r2SCAN gives HfO2 in P2_1/c, #14 (baddeleyite cell with a < b < c and monoclinic angle 100°, compressed in the [010] direction, free to deform laterally and in shear) (remark: not checked against measurements; in r2SCAN an instability sets in before the peak; the crystal gives way abruptly) an ideal compressive strength (first maximum of the true stress) of 27.0 GPa and a compressive ε_eng at σ_peak of 10 %.